Simulation summary

With PBEsol, we obtain for the (110) surface of FeAl in Pm-3m (6.0 Å film) a workfunction of 4.84 eV.
With PBE, we obtain for hexagonal TiMoN<sub>2</sub> in P6<sub>3</sub>/mmc, #194 a V/N of 9.9 Å³/atom.
With r2SCAN, we obtain for the (010) surface of NiAl3 in P21/m (4.3 Å film) a workfunction of 4.49 eV.
With PBEsol, we obtain for Zn substituting for Pd in PdCu3 in R-3m (under -1% of biaxial strain in the (111) plane, 11.1% Zn) a lattice parameter a of 5.117 Å, a unit cell dimension c of 6.360 Å, an avg. dopant–NN distance (12 neighbors) of 2.551 Å and a relative change in volume per atom of -0.345 %.
With r2SCAN+rVV10, we obtain for a sheet of GeSb2SeTe3 in R3m (2 layers) (remark: doubtful) a workfunction of 5.85 eV.
Calculations on rhombohedral ordered Ga<sub>0.4</sub>In<sub>0.6</sub>As (11-20) in R3m, #160 (t<sub>film</sub> = 6.3 Å) with PBEsol yield an ionisation energy of 4.97 eV.
With r2SCAN+rVV10, we obtain for a 2D form of orthorhombic ordered SnS<sub>0.5</sub>Se<sub>0.5</sub> in Amm2, #38 (3 ML) a cleaving energy of 0.52 J/m².
With PBE, we obtain for a (110)-oriented surface of galena (PbS) (t<sub>film</sub> = 8.5 Å) an average nearest-neighbour interatomic distance of 2.753 Å, a slab thickness between the outermost nuclei of 6.472 Å and a shortest interatomic distance of 2.748 Å.
Calculations on orthorhombic TiGeO<sub>4</sub> in Cmmm, #65 with PBE0 yield a calculated energy gap of 3.68 eV.
Calculations on tetragonal ordered Hf<sub>0.5</sub>Zr<sub>0.25</sub>Ti<sub>0.25</sub>O<sub>2</sub> in I-4, #82 with LDA yield a V/N of 10.5 Å³/atom.
With PBE, we obtain for sulvanite Cu<sub>3</sub>NbSe<sub>4</sub> an orientationally averaged effective hole mass (harmonic average) of 0.645 mₑ and a frequency of the highest optical mode at Γ in the computed cell of 305.0 1/cm.
Calculations on orthorhombic ordered AlP<sub>0.6</sub>As<sub>0.4</sub> (010) in Imm2, #44 (t<sub>film</sub> = 9.8 Å) with LDA yield an electron affinity χ of 4.76 eV.
Calculations on the (11-20) surface of ZrSiC2 in R3m (8.2 Å film) with HSE06 yield an ionisation energy of 4.04 eV.
With GFN1-xTB (tight binding), we obtain for an In<sub>Ge</sub> center (site 2 of 3) in hexagonal ordered Ge<sub>0.75</sub>Si<sub>0.25</sub> in P-6m2, #187 (4.17% In-doped) a calculated energy of the lowest unoccupied state relative to the highest occupied state of 0.000 eV.
With PET-OMat-S (machine-learned potential), we obtain for rhombohedral ordered AgCl<sub>0.5</sub>Br<sub>0.5</sub> (11-20) in R-3m, #166 (t<sub>film</sub> = 6.1 Å) a surface energy per unit area of 0.28 J/m².
With PBE, we obtain for a (11-20)-oriented surface of greenockite (CdS) (t<sub>film</sub> = 12.6 Å) an average nearest-neighbour interatomic distance of 2.518 Å, a slab thickness between the outermost nuclei of 10.77 Å and a shortest interatomic distance of 2.468 Å.
Calculations on tetragonal CuO in P4<sub>2</sub>/mmc, #131 with PW91 yield a mean density of states in a window of roughly ±0.2 eV centred on E<sub>F</sub> of 0.564 states/eV per atom and a mean magnitude of the group velocity on the Fermi surface of 2.918 10⁵ m/s.
With PBE, we obtain for a 2D form of monoclinic PdTaNbS<sub>6</sub> in Cm, #8 (2 ML) a workfunction of 5.68 eV.
With PBE, we obtain for rhombohedral CuAg<sub>3</sub>O<sub>2</sub> in R-3m, #166 a V/N of 17.2 Å³/atom.
Calculations on tetragonal BaNiS<sub>2</sub> (100) in P4/nmm, #129 (t<sub>film</sub> = 8.8 Å) with PBE yield a surface energy per unit area of 0.61 J/m².
With optB88-vdW, we obtain for a 2D form of rhombohedral GeSb<sub>2</sub>Se<sub>4</sub> in R3m, #160 (layer number N = 1) (remark: doubtful) an electron affinity χ of 4.99 eV.
Calculations on the (001) surface of Ti3CN2 in Immm (4.5 Å film) with PBE yield a surface energy per unit area of 2.76 J/m².
With PBE, we obtain for tetragonal KNiFeAs<sub>2</sub> (100) in I-4m2, #119 (t<sub>film</sub> = 5.7 Å) (remark: doubtful) a mean density of states in a window of roughly ±0.2 eV centred on E<sub>F</sub> of 0.943 states/eV per atom.
With PBE, we obtain for Ni2CuAg3 in Amm2 a frequency of the highest optical mode at Γ in the computed cell of 213.9 1/cm.